When Hf₄N₂AsS (P6̄m2, no. 187) is calculated with MACE-MPA-0 (machine-learned potential), the wavenumber of the lowest-lying optical phonon at the Brillouin zone centre (negative if imaginary) is 59.25 cm-1.

We ran PET-OMat-S (machine-learned potential) on Ga₃Te₄ (C2/m, no. 12) and found that its wavenumber of the lowest-lying optical phonon at the Brillouin zone centre (negative if imaginary) is 30.74 cm-1.

We ran PBEsol on Cd₂Si (Fm3̄m, no. 225) and found that its wavenumber of the lowest-lying optical phonon at the Brillouin zone centre (negative if imaginary) is 103.4 cm-1.

When CaCuFeP₂ (I4̄m2, no. 119) is calculated with MACE-MPA-0 (machine-learned potential) (remark: not the ground state), the wavenumber of the lowest-lying optical phonon at the Brillouin zone centre (negative if imaginary) is 139.8 cm-1.

When Ga₂AlP₂As (Pmm2, no. 25) is calculated with PET-MAD-S 1.6 (machine-learned potential), the wavenumber of the lowest-lying optical phonon at the Brillouin zone centre (negative if imaginary) is 59.31 cm-1.

We ran LDA on XeF2 (I4/mmm) (at 8 GPa) and found that its wavenumber of the lowest-lying optical phonon at the Brillouin zone centre (negative if imaginary) is 201.0 cm-1.

We ran PBEsol on HfTi4W5 (P4/mmm) and found that its wavenumber of the lowest-lying optical phonon at the Brillouin zone centre (negative if imaginary) is 34.08 cm-1.

We ran SevenNet-0+D3(BJ) (machine-learned potential) on As2STe2 (P2/m) and found that its wavenumber of the lowest-lying optical phonon at the Brillouin zone centre (negative if imaginary) is -50.22 cm-1.